Calculated properties

alpha-quartz SiO2 (space group P3221), Au on Si's site, charge 0, spin 1/2, about C1 symmetry, nucleus: Si with 4 O at 1.60 to 1.65 Å, 4.81 Å from the atom with the most spin; HSE06; N↑ − N↓ in the atom's Voronoi cell -0.002 electrons; net s-electron spin within the atom's projector augmented-wave sphere -0.002 electrons; atomic p spin population ρ<sub>p</sub> (PAW sphere) -0.004 electrons; atomic d spin population ρ<sub>d</sub> (PAW sphere) 0.001 electrons
bixbyite indium oxide, K<sub>In</sub> center, indium site of S<sub>6</sub> point symmetry, charge q = -2, scattering from mobile carriers omitted; PBEsol (partly with r2SCAN force constants) + T-matrix and Boltzmann transport (remark: the same calculation in r2SCAN missed its lab check on dopants that give free carriers; the defect's scattering is probably a little low; rough, as an atom is too loosely held to be harmonic); defect concentration n<sub>d</sub> that lowers κ<sub>L</sub> by 10% at 300 K 7.9e+19 per cm³
molybdenum disilicide (MoSi<sub>2</sub>), (2 2 -1) facet, C11b structure, unreconstructed, vicinal to (110), third lowest-energy edge termination in PBEsol at midway chemical potentials, whose least coordinated atom is Mo with 5 neighbours, with 1 fewer Si atom per period than the crystal and its terraces would have; r2SCAN+rVV10 on rescaled PBEsol geometries (remark: not checked against measurements; run without spin, though a magnetic state lies lower); surface energy γ (chemical potentials midway between the pure elements' limits) 2.86 J m⁻²
P21/c HfO<sub>2</sub> co-doped with 6.25% La and 6.25% Sc on the cation sublattice, charge-compensated by vacancies on 3.12% of O sites, fully relaxed Hf<sub>28</sub>La<sub>2</sub>Sc<sub>2</sub>O<sub>62</sub> supercell, one special quasi-random structure; r2SCAN+rVV10 (remark: not checked against measurements); B<sub>H</sub> 147 GPa; shear modulus (Voigt–Reuss–Hill average) 84 GPa
clean Si(111)-2×2 with adatoms, band of the rock of SiH2 bonded to Cl and Si (mixed with the motion of the slab's own bonds; one mode per cell) at the reacting site after the step SiH2Cl2(g) → SiH2Cl* + Cl* (at an adatom and the nearest rest atom (bare Si and bare Si)), 1.5 nm² surface cell; rev-vdW-DF2 (remark: the product may have lower forms); harmonic vibrational wavenumber ν̃ 465 cm^-1
monoclinic hafnium oxide (space group P2<sub>1</sub>/c), (O<sub>i</sub>–O<sub>i</sub>) defect complex, q = -2, point group C1; PBEsol at r2SCAN's lattice; oxygen–oxygen bond distance in the defect centre 1.435 angstrom
gas-phase reaction SiF3CH3 → CH3 + SiF3; r2SCAN-D4//PBE0-D3(BJ); Δ<sub>r</sub>H(298 K) 398.3 kJ mol⁻¹
amorphous InGaZnO4 of low density (4.75 g/cm³), O atom (bonded to 2 Ga and 1 Zn at 1.85 to 1.91 Å), defect-free, quenched sample 6; LAK on r2SCAN geometries (remark: such values missed their lab check; a learned potential made the glass); oxygen-17 quadrupolar coupling C_Q 5.54 MHz